DFT results

non-crystalline TiO₂, reaction Ti-O + H2 → Ti-H + H-O of one molecule with one Ti-O bond, after reaction at one 1.87 Å bond chosen for a low-lying TS, a site with 5 O neighbors on the attacked Ti and 3 Ti on the leaving O, at 101° and 124° to the bond by r2SCAN+rVV10 (remark: a learned potential made the glass; other bonds change too; reducing the cations instead may be far more favourable; the attacked bond doesn't fully break) -> partial charge of the attacked titanium from Bader analysis 2.26 e, Bader charge on the leaving O atom -1.31 e, Bader charge on the attacking H atom of the molecule -0.49 e, net Bader charge on the transferring H 0.68 e